Calculated properties

The Co(Ge) defect in rutile GeO₂ (P4₂/mnm) (charge -2, spin 3/2, about D2h symmetry, nucleus: Co with 6 O at 2.01 Å, part of the defect and with the most spin) was studied in HSE (remark: transition-metal guests' couplings missed their lab check; the orbital term is left out, and may be large), where its isotropic hyperfine coupling constant of ⁵⁹Co equals -171 MHz and its ⁵⁹Co dipolar hyperfine term A_dip (A_∥ = A_iso + 2A_dip) equals -32.8 MHz.